Computed values

* cubic K2O (111) covered by hexagonal MoSe2 (0001): r2SCAN+rVV10 work of separation per unit area 0.374 J/m², d_min (film–substrate) 3.27 angstrom, interface dipole potential 2.35 eV
* cubic YNiSb (110) covered by cubic GaSb (110): r2SCAN+rVV10 work of separation per unit area 1.85 J/m², d_min (film–substrate) 2.64 angstrom, interface dipole potential 0.614 eV